reaction Mo((CH3)3CN)2(N(CH3)2)2(NH3)* → Mo((CH3)3CN)2(N(CH3)2)2(NH2)* + H* on Mo/N-terminated β-Mo2N(001)
functional: harmonic transition-state theory on r2SCAN+rVV10//rev-vdW-DF2
remark: the same calculation in rev-vdW-DF2 missed its lab check on barriers; the program warned about an electronic state; a much lower path may exist
log10 of the forward rate constant in s⁻¹ (200 °C): -12.2
log10 of the forward rate constant in s⁻¹ (300 °C): -7.6
log10 of the forward rate constant in s⁻¹ (400 °C): -4.4

bare (111)-oriented nickel surface, Cl atom (in ClMoO2; bonded to Mo) of the adsorbed product of the step MoO2Cl2 → MoO2Cl* + Cl*, coverage 1.20 × 10¹⁴ cm⁻²
functional: r2SCAN on r2SCAN+rVV10 geometries
remark: the product may have lower forms
Bader charge of Cl (ground state): -0.52 e
Bader charge of Cl (with the core hole, counting its charge): 0.03 e
adsorbate's gain of Bader electrons with the core hole (which overstates the charge transfer): 0.77

ruthenium [P63/mmc], (0001) cleavage through a layer of substitutional Al on Ru sites, 15.79 Al atoms/nm² (1 per primitive in-plane cell), charge-neutral supercell, cleaved between atomic layers 2.13 Å apart
functional: r2SCAN
remark: not checked against measurements
relaxed work of separation (both faces together): 5.09 J/m²

normal spinel magnesium aluminate, Zr at the Mg position
functional: r2SCAN with HSE06 band edges
remark: a further charge may be stable
highest stable charge: 2 e
lowest stable charge: 0.00 e

F-terminated Si(100)-(2×1) (one F per dimer atom), surface F atom (bonded to Si of the adsorbate; 0.1 Å below the adsorbate-free surface's top heavy atom) beside reacted trisilylamine (split into FH8NSi3 (with F from the slab, with no bond to the surface) and H (on Si)), coverage 0.85 × 10¹⁴ cm⁻²
functional: r2SCAN+rVV10
remark: other products may be lower
bond length F-Si (to the adsorbate): 1.62 Å

amorphous In-Ga oxide (In:Ga = 1:5), O atom (bonded to 3 Ga; 2.02 Å from the defect) at interstitial H (charge +1; as a hydroxyl; nearest metals Ga at 2.4 Å, Ga at 2.5 Å, Ga at 2.7 Å, Ga at 2.7 Å and In at 3.5 Å)
functional: LAK on r2SCAN geometries
remark: such values missed their lab check; a learned potential made the glass; includes a lasting rearrangement of the glass
quadrupole coupling C_Q of ¹⁷O: 4.47 MHz

zirconium silicate [I41/amd], Y–vacancy complex (Y(Zr)–V(O)), charge 0, spin 1/2, about Cs symmetry, nucleus: Si with 3 O at 1.61 to 1.62 Å, with the most spin
functional: DD-PBE0 on HSE06 geometries
remark: this charge is never the stable one; the isotropic part lacks core polarization
isotropic ²⁹Si hyperfine coupling a: -537 MHz
axial ²⁹Si hyperfine coupling b (A∥ = a + 2b): -43.2 MHz

orthorhombic (Pca2_1) Hf0.5Zr0.5O2(001) ferroelectric capacitor with N-terminated TiN(111) electrodes at zero bias, 8 cation planes thick, ordered alloy, rock-salt TiN strained to fit the film, abrupt single-domain model, polarization counted from cubic fluorite, with 1/2 O added and 1/2 H added for each outermost cation at its top interface, polarized away from the top interface
functional: PBEsol on r2SCAN+rVV10 geometries
remark: not checked against measurements; an electrode reconstructed
out-of-plane electric field in the film (negative if it opposes the polarization): 5.9 MV/cm